Computed values

Within DFT (r2SCAN), intermetallic CaPd₅Bi₂ [#71] is found to have a D(EF) with spin-orbit interaction of 0.50 per eV per atom.
Within r2SCAN+rVV10, thorium osmium bromide (Th₄Os₂Br₃) [#164] is found to have a D(EF) with spin-orbit interaction of 0.57 per eV per atom.
Within DFT (r2SCAN), hafnium antimonide (HfSb) [#198] is found to have a D(EF) with spin-orbit interaction of 0.40 per eV per atom.
Within DFT (r2SCAN), magnesium platinum silicide (Mg₂Pt₅Si) [#55] is found to have a D(EF) with spin-orbit interaction of 0.15 per eV per atom and a SOC-corrected cohesive energy of 5.01 eV/atom.